With LDA, we obtain for a (11$\bar{2}$0)-oriented surface of YAgF$_4$ (yttrium silver fluoride) [R$\bar{3}$m, #166] (7.9 Å slab) an E$_{vac}$ − E$_{CBM}$ of 3.74 eV.
With LDA, we obtain for the (11-20) surface of MgZnO2 [P3m1] (9.8 Å film) an E$_{vac}$ − E$_{CBM}$ of 4.03 eV.
Calculations on a (110) surface slab of GaSb (gallium antimonide) (slab thickness of about 13 Å) with PBE yield an E$_{vac}$ − E$_{CBM}$ of 4.08 eV.
With HSE06@PBE, we obtain for the (11-20) surface of BaSrO2 [R-3m] (5.7 Å film) an E$_{vac}$ − E$_{CBM}$ of 1.50 eV.
Calculations on the (001) surface of MgHf2O5 [Cmcm] (10.5 Å film) with HSEsol yield an E$_{vac}$ − E$_{CBM}$ of 1.65 eV.
Calculations on a nanosheet of MnZnCl$_4$ (manganese zinc chloride) [C2/m, #12] (1-layer-thick film) with rVV10 yield an E$_{vac}$ − E$_{CBM}$ of 4.72 eV.
With PBE, we obtain for the (010) surface of HfSiO4 [Cmmm] (13.1 Å film) an E$_{vac}$ − E$_{CBM}$ of 5.54 eV.
With PBE+D2, we obtain for the (11-20) surface of NaCuCl2 [P3m1] (8.1 Å film) an E$_{vac}$ − E$_{CBM}$ of 2.53 eV.
Calculations on a (0001)-oriented surface of α-quartz silicon dioxide (11.0 Å slab) with optB88-vdW yield an E$_{vac}$ − E$_{CBM}$ of 4.91 eV. In experiments on SiO2 (amorphous), the electron affinity is 0.9 eV (300 K, approximate).
With PBEsol, we obtain for a (11$\bar{2}$0)-oriented surface of InGa$_3$As$_2$Sb$_2$ [P3m1, #156] (4.3 Å slab) an E$_{vac}$ − E$_{CBM}$ of 3.66 eV.
Calculations on the (11-20) surface of InAl2AsSb2 [P3m1] (4.4 Å film) with PBE yield an E$_{vac}$ − E$_{CBM}$ of 3.68 eV.
With r2SCAN, we obtain for a (111)-oriented surface of Na$_2$PtH$_6$ (sodium platinum hydride) [Fm$\bar{3}$m, #225] (12.5 Å slab) an E$_{vac}$ − E$_{CBM}$ of 1.93 eV.
With r2SCAN, we obtain for a (0001)-oriented surface of GeS$_2$ (germanium(IV) sulfide) [P3$_2$21, #154] (9.2 Å slab) an E$_{vac}$ − E$_{CBM}$ of 5.25 eV.
Calculations on a nanosheet of HfSnS$_4$ (hafnium tin sulfide) [C2/m, #12] (1-layer-thick film) with LDA yield an E$_{vac}$ − E$_{CBM}$ of 6.54 eV.
Calculations on a (11$\bar{2}$0)-oriented surface of In$_2$Ga$_2$P$_3$As [R3m, #160] (6.1 Å slab) with PBE yield an E$_{vac}$ − E$_{CBM}$ of 4.65 eV.
With rev-vdW-DF2, we obtain for a sheet of Sn2GeSe6 [P-31m] (2 layers) an E$_{vac}$ − E$_{CBM}$ of 5.76 eV.
Calculations on a nanosheet of WSSe [R3m, #160] (3 layers thick) with LDA (remark: doubtful) yield an E$_{vac}$ − E$_{CBM}$ of 3.62 eV.
Calculations on a nanosheet of ordered GaTe$_{0.5}$Se$_{0.5}$ [P$\bar{3}$m1, #164] (1-layer-thick film) with MS2 (remark: doubtful) yield an E$_{vac}$ − E$_{CBM}$ of 4.03 eV.
With PBE+D3, we obtain for a nanosheet of Bi$_2$Te$_2$S [R3m, #160] (1-layer-thick film) (remark: doubtful) an E$_{vac}$ − E$_{CBM}$ of 4.07 eV.
Calculations on a nanosheet of BiSbSeTe$_2$ [C2/m, #12] (1-layer-thick film) with HSE06@PBE yield an E$_{vac}$ − E$_{CBM}$ of 4.12 eV.
With PBE+rVV10L, we obtain for a nanosheet of Al$_4$Te$_2$SeS (remark: doubtful) an E$_{vac}$ − E$_{CBM}$ of 3.75 eV.
Calculations on a (100)-oriented surface of α-LiSiNO (5.2 Å slab) with WC yield an E$_{vac}$ − E$_{CBM}$ of 2.37 eV.
Calculations on a (100)-oriented surface of theta-aluminum oxide (17.0 Å slab) with LDA yield an E$_{vac}$ − E$_{CBM}$ of 2.63 eV. In experiments on Al2O3 (phase not stated), the electron affinity is 1.35 eV.
Calculations on a sheet of HfSnS3Se with SCAN (remark: doubtful) yield an E$_{vac}$ − E$_{CBM}$ of 6.19 eV.